{"formula": "wurtzite GaN", "case": "Li_Ga-Mg_Ga pair", "xc": "HSE06", "magnetic moment (q = -1) [μ_B]": 2, "magnetic moment (q = -2) [μ_B]": 1, "magnetic moment (q = -3) [μ_B]": 0}